Relaxed structures from a DFT study of the ligand transfer F* + SiCl2(CH3)2 → Cl* + SiFCl(CH3)2, which hands Cl to a top Al atom (originally bonded to 4 F and 2 O) on amorphous AlOF

They can include metastable forms and reference structures, such as a clean host or a free molecule. Learned potentials proposed many of the starting structures, and made any amorphous part.

A slab (Al36C2Cl2F36H6O36Si), relaxed in r2SCAN+rVV10 with the first 50 atoms held:
119
Lattice="11.8 0 0 0 11.8 0 0 0 27.5" pbc="T T F"
F 10.697 7.894 6
F 9.956 0.698 6.312
F 0.081 10.541 6.388
F 7.578 2.884 6.626
F 10.168 3.12 6.922
Al 11.182 9.065 7.038
F 0.736 4.896 7.112
F 4.406 11.67 7.09
F 0.494 1.266 7.216
F 5.581 4.692 7.21
Al 8.903 1.732 7.39
Al 10.992 11.716 7.613
F 3.149 5.864 7.743
O 7.801 0.434 7.751
O 10.007 10.14 7.834
Al 11.315 3.894 7.93
F 7.989 8.231 7.868
F 2.638 10.022 7.952
Al 6.657 3.512 8.078
O 0.449 8.503 8.326
O 5.63 2.116 8.474
Al 1.987 4.706 8.517
Al 3.735 11.307 8.586
O 10.121 1.186 8.706
Al 4.669 5.369 8.722
Al 6.506 0.613 8.793
F 8.25 3.054 8.789
O 0.904 3.211 8.783
F 10.396 4.955 8.819
Al 1.187 1.349 8.881
O 0.516 11.398 8.9
O 2.969 1.115 9.017
O 3.532 3.892 8.958
O 5.281 7.063 9.12
Al 8.951 9.459 9.069
Al 6.886 7.761 9.151
Al 1.305 9.852 9.228
F 1.041 6.029 9.378
O 5.343 11.234 9.398
Al 4.187 2.355 9.492
O 6.14 4.533 9.494
Al 11.675 7.544 9.806
O 9.956 8.141 9.762
O 7.263 9.385 9.835
O 7.86 6.577 10.014
F 2.766 10.49 10.148
Al 9.255 0.782 10.188
F 3.42 5.972 10.242
F 9.342 10.8 10.253
O 7.462 0.971 10.381
F 0.808 1.42 10.615
O 0.731 8.895 10.705
Al 6.985 5.27 10.902
Al 4.454 7.244 10.896
Al 6.002 10.329 10.85
O 4.943 2.045 11.077
Al 9.254 7.076 11.066
O 4.999 8.907 11.106
O 10.968 6.391 11.172
Al 6.7 2.132 11.505
F 2.415 3.416 11.519
O 10.041 1.243 11.615
F 0.002 3.496 11.685
O 7.486 3.697 11.69
O 5.576 6.072 11.7
O 4.728 11.16 12.018
F 2.635 1.077 12.206
Al 1.107 2.142 12.161
Al 11.595 5.157 12.225
O 3.2 7.81 12.18
F 7.326 10.354 12.164
Al 3.754 9.617 12.286
O 8.214 5.953 12.381
O 9.039 8.261 12.366
Al 0.545 9.414 12.37
Al 4.539 1.055 12.617
O 2.068 10.256 12.824
O 10.826 10.271 12.77
Al 10.553 0.268 12.913
O 1.386 5.428 12.914
O 6.337 1.343 13.063
Al 2.806 4.16 13.104
F 10.212 4.567 13.119
Al 8.955 9.902 13.101
O 0.426 0.836 13.229
Al 8.298 4.34 13.233
F 0.679 7.914 13.234
F 4.06 2.902 13.367
Al 5.427 5.978 13.445
Al 2.34 6.886 13.423
Al 8.105 7.363 13.649
F 1.592 3.008 13.733
O 3.741 5.549 13.654
O 8.973 11.655 13.715
Al 1.915 11.73 13.817
F 6.514 4.69 13.933
F 4.607 9.377 13.914
F 8.493 2.811 13.983
O 6.28 7.417 13.989
F 3.622 0.456 14.16
Al 7.473 0.678 14.255
O 8.049 9.052 14.418
Al 6.278 9.184 14.523
F 6.417 10.981 14.599
F 2.479 7.475 14.98
Cl 8.884 5.995 15.201
F 1.505 11.296 15.368
F 7.454 1.195 15.828
F 5.75 9.049 16.26
H 4.29 0.005 16.441
H 2.694 9.18 16.676
H 5.913 0.143 17.147
C 4.909 11.547 17.304
H 3.365 7.814 17.575
C 3.266 8.9 17.563
Si 4.883 9.744 17.573
H 4.477 0.233 18.183
H 2.702 9.208 18.447
Cl 6.061 9.171 19.129

A slab (Al36C2Cl2F36H6O36Si), relaxed in r2SCAN+rVV10 with the first 50 atoms held:
119
Lattice="11.8 0 0 0 11.8 0 0 0 27.5" pbc="T T F"
F 10.697 7.894 6
F 9.956 0.698 6.312
F 0.081 10.541 6.388
F 7.578 2.884 6.626
F 10.168 3.12 6.922
Al 11.182 9.065 7.038
F 0.736 4.896 7.112
F 4.406 11.67 7.09
F 0.494 1.266 7.216
F 5.581 4.692 7.21
Al 8.903 1.732 7.39
Al 10.992 11.716 7.613
F 3.149 5.864 7.743
O 7.801 0.434 7.751
O 10.007 10.14 7.834
Al 11.315 3.894 7.93
F 7.989 8.231 7.868
F 2.638 10.022 7.952
Al 6.657 3.512 8.078
O 0.449 8.503 8.326
O 5.63 2.116 8.474
Al 1.987 4.706 8.517
Al 3.735 11.307 8.586
O 10.121 1.186 8.706
Al 4.669 5.369 8.722
Al 6.506 0.613 8.793
F 8.25 3.054 8.789
O 0.904 3.211 8.783
F 10.396 4.955 8.819
Al 1.187 1.349 8.881
O 0.516 11.398 8.9
O 2.969 1.115 9.017
O 3.532 3.892 8.958
O 5.281 7.063 9.12
Al 8.951 9.459 9.069
Al 6.886 7.761 9.151
Al 1.305 9.852 9.228
F 1.041 6.029 9.378
O 5.343 11.234 9.398
Al 4.187 2.355 9.492
O 6.14 4.533 9.494
Al 11.675 7.544 9.806
O 9.956 8.141 9.762
O 7.263 9.385 9.835
O 7.86 6.577 10.014
F 2.766 10.49 10.148
Al 9.255 0.782 10.188
F 3.42 5.972 10.242
F 9.342 10.8 10.253
O 7.462 0.971 10.381
F 0.826 1.43 10.614
O 0.743 8.888 10.708
Al 5.948 10.297 10.844
Al 6.989 5.27 10.892
Al 4.437 7.238 10.892
O 4.892 8.921 11.004
O 4.949 2.055 11.077
Al 9.272 7.061 11.066
O 10.995 6.39 11.17
Al 6.701 2.141 11.498
F 2.457 3.439 11.528
O 10.059 1.253 11.598
F 0.047 3.517 11.668
O 7.496 3.702 11.68
O 5.58 6.072 11.68
O 4.708 11.176 11.991
F 2.657 1.094 12.196
Al 1.147 2.167 12.151
Al 11.636 5.169 12.232
O 3.211 7.8 12.213
Al 3.75 9.62 12.276
O 8.27 5.949 12.362
O 9.145 8.25 12.388
Al 0.616 9.383 12.382
F 6.978 9.968 12.405
Al 4.546 1.057 12.615
O 2.095 10.265 12.829
O 10.935 10.268 12.835
Al 10.592 0.273 12.877
O 1.422 5.431 12.945
O 6.358 1.331 13.05
Al 2.85 4.168 13.124
F 10.251 4.551 13.11
O 0.444 0.864 13.2
Al 8.332 4.333 13.216
F 0.705 7.9 13.266
Al 9.19 9.812 13.253
F 4.096 2.901 13.377
Al 5.471 6.013 13.428
Al 2.383 6.881 13.475
O 8.987 11.6 13.626
F 1.629 3.011 13.735
O 3.79 5.558 13.676
Al 8.184 7.337 13.659
F 4.665 9.396 13.847
Al 1.914 11.744 13.813
F 8.521 2.772 13.921
F 6.549 4.71 13.912
O 6.375 7.457 13.859
F 3.617 0.457 14.163
Al 7.529 0.694 14.226
Al 6.415 9.271 14.247
O 8.2 9.01 14.484
F 6.5 11.025 14.638
F 2.515 7.492 15.023
Cl 8.907 5.918 15.193
F 1.406 11.329 15.335
F 7.596 1.21 15.799
F 5.952 8.943 16.043
H 3.127 9.435 16.543
H 3.783 11.08 16.49
C 3.704 10.178 17.1
H 6.806 11.512 17.403
Si 5.364 9.538 17.503
H 3.147 10.431 18.004
C 6.657 10.686 18.104
H 7.606 10.162 18.23
Cl 5.282 7.845 18.636
H 6.369 11.102 19.071
